AM05 predicts that Fe$_{2}$CoPd intermetallic (P4/mmm) has a magnetic moment per atom of 1.93 μB per atom. DFT (PBE) gives MnTiP2 (P-3m1) a magnetic moment per atom of 0.62 μB per atom. DFT-LDA predicts that the (110) surface of IrNi2Au (Pmmm) (6.5 Å film) has a magnetic moment per atom of 0.29 μB per atom. RPBE gives the (11-20) surface of RhCo (P-6m2) (5.3 Å film) a magnetic moment per atom of 1.49 μB per atom. r2SCAN meta-GGA gives a (001)-oriented surface of naquite (iron monosilicide) (film 4.4 angstroms in thickness) a magnetic moment per atom of 0.99 μB per atom. DFT (PBE) predicts that the (001) surface of Li2CrO3 (C2/c) (7.0 Å film) has a magnetic moment per atom of 0.33 μB per atom. TPSS predicts that Ir2WMoO8 (P-1) has a magnetic moment per atom of 0.11 μB per atom. r2SCAN meta-GGA predicts that Co$_{4}$Ni$_{2}$PtCu$_{5}$ intermetallic (Pmm2) has a magnetic moment per atom of 0.74 μB per atom. rVV10 predicts that FeNiI4 (P21/m) has a magnetic moment per atom of 1.00 μB per atom. DFT-LDA predicts that a (110)-oriented surface of MnNiZn$_{2}$ intermetallic (P4/mmm) (film 3.7 angstroms in thickness) has a magnetic moment per atom of 0.79 μB per atom. DFT (PBEsol) gives a film, in (001) orientation, of NiFe intermetallic (~9 Å thick ({10-10} of the parent hexagonal lattice), outermost Fe replaced by Ru) a magnetic moment per atom of 1.16 μB per atom. DFT (PBE) gives a (001)-oriented surface of Li$_{2}$MnCoAs$_{2}$ (lithium manganese cobalt arsenide) (P-4m2) (film 12.4 angstroms in thickness) (remark: doubtful) a magnetic moment per atom of 0.26 μB per atom.